Computed values

We ran PBE0-D3(BJ)/SMD//B3LYP-D4 on Ge-H bond cleavage in GeH(SiH3)2-H, a SiGe cluster model, by aqueous HF with H3O⁺ (3 additional explicit water molecules, 1 M preassociated etchant, direct pathway without adduct formation) (remark: this method missed its lab check; the change with temperature is unreliable; ωB97M-V's barriers for Ge and SiGe are far above those from measured etch rates) and found that its log10 k (Eyring, per bond, k in s⁻¹, 80 °C, 1 M preassociated etchant) is -8.5.
When H2SO4-induced splitting of Si(OSiH3)2F-OSiH3 (SiO2 model cluster) at its Si–O bond under aqueous conditions (extra explicit H2O: 3, etchant: 1 mol/L, preassociated, mechanism: associative) is calculated with ωB97M-V/SMD//B3LYP-D4 (remark: this method missed its lab check; the change with temperature is unreliable), the log10 k (Eyring, per bond, k in s⁻¹, 80 °C, 1 M preassociated etchant) is 0.3 and the log10 k (Eyring, per bond, k in s⁻¹, 160 °C, 1 M preassociated etchant) is 0.6.
When Si-Si bond cleavage in SiH(OSiH3)(SiH3)-SiH3 (a cluster model of the native oxide on silicon) by HF2⁻ in aqueous solution (associative pathway, 3 additional explicit waters, etchant concentration 1 mol/L) is calculated with ωB97M-V/C-PCM//B3LYP-D4 (remark: this method missed its lab check; the change with temperature is unreliable), the base-10 logarithm of the per-bond Eyring rate in s⁻¹ at 80 °C and an etchant concentration of 1 mol L⁻¹ is 1.1.
We ran ωB97M-V/SMD//B3LYP-D4 on aq. H2O2 oxidation of Ga(OH)2(H2O)-SbH2 (Ga-Sb bond, GaSb cluster model) (reactants plus 3 explicit H2O, etchant conc. 1 M, multistep oxidative route) (remark: this method missed its lab check; B3LYP-D4 and ωB97M-V disagree, so the saddle may be misplaced; probably too high, as this functional overestimates saddles with a long O-O bond; the metal has fewer neighbors than in many solids, so may react far more easily than its film; the metal may hold too few waters; ωB97M-V's barriers on metals are below measured ones) and found that its base-10 logarithm of the per-bond Eyring rate in s⁻¹ at 25 °C and an etchant concentration of 1 mol L⁻¹ is -5.8.